| formula | system | method | remark | Arrhenius-form activation energy for release of the gaseous product from the surface at 250 °C [eV] | log10 k in s⁻¹ for the product desorption step at 250 °C |
|---|---|---|---|---|---|
| non-crystalline SiO2 with 4.1 surface OH groups per square nanometer | reaction [C2H3O2]* + Ru(dmbd)(CO)3 → [C2H3O2]Ru(dmbd)(CO)2* + CO (Ru(dmbd)(CO)3 = tricarbonyl(2,3-dimethylbutadiene)ruthenium) at a full inhibitor layer of acetic acid (bound by AcOH + OH* → C2H3O2* + H2O; 3.4 per nm²), less one molecule per cell,, 10 Pa gas pressure, 1.45 nm² cell | transition-state theory on HSE06-D3(BJ)//r²SCAN+rVV10 | not checked against measurements; one patch of a glass that a learned potential made; the slab has a lower form; with estimated vibrations | 0.18 | 11.1 |